Relaxed structures from a DFT study of these cases:
- cleavage on the (0001) plane of SnS2 (P-3m1); 1T polytype
- the (0001) surface of SnS2 (P-3m1); 1T polytype, cut between atomic planes 3.03 Å apart, with S outermost on both sides

They can include metastable forms, forms that only their symmetry keeps from distorting, and reference structures, such as a clean host or a free molecule. Many lattices were held, and may come from another functional. Learned potentials proposed many of the starting structures, and made any amorphous part.

The crystal (SnS2), relaxed in r2SCAN+rVV10 with the lattice free:
{"group": "P-3m1", "cell": {"a": 3.663, "c": 5.958}, "sites": [["S", "2d", "1/3", "2/3", 0.2458], ["Sn", "1a", 0, 0, 0]]}

A slab (6 S and 3 Sn atoms), relaxed in r2SCAN+rVV10 with the first 3 atoms held:
9
Lattice="3.6628 0 0 1.8314 3.1721 0 0 0 27.3" pbc="T T F"
S 1.831 1.057 12.208
Sn 0 0 13.673
S 3.663 2.115 15.137
S 3.658 2.112 6.195
Sn 1.827 1.055 7.658
S 5.489 3.169 9.121
S 0.005 0.003 18.224
Sn 3.668 2.118 19.687
S 1.836 1.06 21.15

A slab (6 S and 3 Sn atoms), relaxed in r2SCAN+rVV10 with the first 3 atoms held:
9
Lattice="3.6628 0 0 1.8314 3.1721 0 0 0 27.3" pbc="T T F"
S 1.831 1.057 12.208
Sn 0 0 13.673
S 3.663 2.115 15.137
S 1.814 1.065 6.241
Sn 3.645 0.008 7.706
S 3.646 2.122 9.17
S 1.83 1.067 18.181
Sn 3.661 0.01 19.645
S 3.661 2.125 21.109

The crystal (SnS2), relaxed in rev-vdW-DF2 with the lattice free:
{"group": "P-3m1", "cell": {"a": 3.687, "c": 5.882}, "sites": [["S", "2d", "1/3", "2/3", 0.252], ["Sn", "1a", 0, 0, 0]]}

The crystal (SnS2), relaxed in optB88-vdW with the lattice free:
{"group": "P-3m1", "cell": {"a": 3.71, "c": 5.908}, "sites": [["S", "2d", "1/3", "2/3", 0.2512], ["Sn", "1a", 0, 0, 0]]}

A slab (12 S and 6 Sn atoms), relaxed in r2SCAN+rVV10 with the first 6 atoms held:
18
Lattice="3.6628 0 0 0 6.3441 0 0 0 27.3" pbc="T T F"
S 1.831 1.057 12.208
S 0 4.229 12.208
Sn 0 0 13.673
Sn 1.831 3.172 13.673
S 0 2.115 15.137
S 1.831 5.287 15.137
S 1.831 1.057 6.25
S 0 4.229 6.25
Sn 0 0 7.714
Sn 1.831 3.172 7.714
S 0 2.115 9.179
S 1.831 5.287 9.179
S 1.831 1.057 18.166
S 0 4.229 18.166
Sn 0 0 19.631
Sn 1.831 3.172 19.631
S 0 2.115 21.095
S 1.831 5.287 21.095

A slab (12 S and 6 Sn atoms), relaxed in r2SCAN+rVV10 with the first 6 atoms held:
18
Lattice="3.6628 0 0 0 6.3441 0 0 0 27.3" pbc="T T F"
S 1.832 1.058 12.208
S 0 4.23 12.208
Sn 0 0 13.673
Sn 1.832 3.172 13.673
S 0 2.115 15.137
S 1.832 5.287 15.137
S 0 2.117 6.176
S 1.832 5.289 6.176
Sn 1.832 1.06 7.64
Sn 0 4.232 7.64
S 0 0.002 9.102
S 1.832 3.174 9.102
S 1.832 3.17 18.243
S 0 6.342 18.243
Sn 0 2.113 19.706
Sn 1.832 5.285 19.706
S 1.832 1.056 21.17
S 0 4.228 21.17
